{"compound": "Sr3ON4", "space_group": "I4/mmm", "method": "r2SCAN+rVV10", "max. atomic moment [Bohr magnetons]": 0.31, "μ_0M_s [T]": 0.00, "min(E_non-FM) − EFM [meV per magnetic atom]": -76}
{"compound": "Mo3Al2Ge4", "space_group": "C2", "method": "DFT (r2SCAN)", "ρ [g/cc]": 7.81, "decomposition energy ΔEd (compound minus competing phases) [meV atom⁻¹]": 6, "cohesive energy Ec [eV atom⁻¹]": 4.62, "electronic density of states at the Fermi level N(EF) [per eV per atom]": 0.51}
{"compound": "Sr4Ga7Al3Ge13", "space_group": "P-43n", "method": "DFT (r2SCAN)", "incompressibility [GPa]": 64}
{"compound": "CaWO4", "space_group": "I41/a", "method": "hybrid DFT (HSE06)", "calculated electronic band gap [eV]": 5.83}